CsHg₂ [No. 74] by r²SCAN+rVV10, from the optical spectrum → free-carrier plasma frequency ωp 2.78 eV
NbSiTe [No. 129] by r²SCAN, from the optical spectrum → free-carrier plasma frequency ωp 3.54 eV
Zr2Si2AsTe [P4mm] by r²SCAN+rVV10, from the optical spectrum → free-carrier plasma frequency ωp 3.82 eV
B2 RhY, wavelength: 1550, thickness: 10 by r²SCAN, from the optical spectrum → free-carrier plasma frequency ωp 4.71 eV
Al₆CaPt [No. 123], wavelength: 633, thickness: 10 by PBE, from the optical spectrum → free-carrier plasma frequency ωp 5.05 eV
CuSe [No. 63] by r²SCAN+rVV10, from the optical spectrum → free-carrier plasma frequency ωp 3.27 eV
Ag₂ClK₂ [No. 123] by r²SCAN, from the optical spectrum → free-carrier plasma frequency ωp 4.73 eV
Ag₂AlLi₂ [No. 166] by r²SCAN, from the optical spectrum → free-carrier plasma frequency ωp 7.68 eV